DFT results

formula, symmetry, case, functional, remark, net spin moment [Bohr magnetons per atom], measured
Cr₂SbTe₂, P6₃/mmc, -, HSE06, -, 1.16, -
CuGe₂SnO₅, P3m1, -, PBE, -, 0.02, -
Zn3CoBr8, -, sheet, HSE06, -, 0.25, -
MnFePtPd, P4mm, -, PBE, not the ground state, 1.03, -
cubic CaVO₃, -, -, PBE+U, -, 0.20, -
Bi₂MnFeO₆, R3, (0001) in-plane biaxial strain of -3%, PBEsol, -, 0.70, -
MnTaO₂S₂, Pm, 8 GPa, PW91, -, 0.67, -
Ti₂MnFe, P4/mmm, (001) in-plane biaxial strain of +2.25%, PBE, -, 0.14, -
Sb₂V₂P₃Cl₃, Pmm2, 1 GPa, PBEsol, -, 0.38, -
CoIr₃Ni₂Si₃, P3m1, -, LDA, -, 0.08, -
Mn₆SnGe, P4/mmm, -, LDA, not the ground state, 1.38, -
LiP₂VSe₆, C2, -, rSCAN, -, 0.20, -
MnFePt, P3m1, -, PW91, not the ground state, 2.09, -
NaBaV₂O₆, P4/mmm, -, PBE+U, -, 0.10, -
CrNbO₄, I4̄m2, -, vdW-DF-C09, -, 0.49, -
Zr₉Fe₂Sb₄, P4/mbm, -, PBE, -, 0.00, -
Mn₂Te₃, R3̄c, -, WC, -, 0.00, -
FePtNi6, P4/mmm, "-4.5% biaxial strain in the (001) plane, other dimensions held", WC, -, 0.77, -
VSnSe₄, P2/m, -, HSE06, -, 0.00, -
CoCuSnBi, P3m1, using the AuCuSnBi cell parameters, PBE, -, 0.06, -
CrFeHgZn, P4mm, 4 GPa, RPBE, not the ground state; doubtful: it relaxed to a cell whose proportions differ from the given one's by over 8%, 1.55, -
K₃CrF₇, P4/mbm, under uniaxial strain of -1.5% in the [100] direction, PBE, -, 0.18, -
Na8Li6Fe2O9, P1, -, r2SCAN, -, 0.32, -
Sc₂TiBiO₆, R3, -, PBEsol, -, 0.09, -
BaCrSb₂, I4/mmm, under uniaxial strain of -0.75% in the [001] direction, PBEsol, -, 0.00, -
Ni, I4/mmm, 4 GPa, WC, -, 0.57, "Ni (fcc, Fm-3m) at ambient pressure: saturation moment per atom 0.606 μB (0 K)"
TiNbO4, I-4m2, +1.6% uniaxial strain along [110], PBEsol, -, 0.09, -
CrSi2, Fm-3m, -, PW91, -, 0.96, -
Cs2Co2ZnO4, C2/c, -, PBE+U, -, 0.00, -
Fe₅Pd₄Pt, P4/mmm, using the Fe₅Co₄Pt cell parameters, PBEsol, -, 1.61, -
GdCuAl, P6₃/mmc, -, PBE, -, 2.45, "GdCuAl (Fe2P type, P-62m): saturation moment per atom 2.33 μB (printed per rare-earth atom)"
TiCrN₂, R3̄m, 1.5 GPa, PBEsol, -, 0.51, -